At the RPBE level, Ni at the Σ3 (111)[1-10] symmetric tilt grain boundary in bcc Mo (1.45 solute atoms per nm²) (remark: the same calculation in r2SCAN missed its lab check) shows an energy change on moving the solute from its most stable bulk Mo site to the most stable segregation site (negative if bound) of -1.35 eV.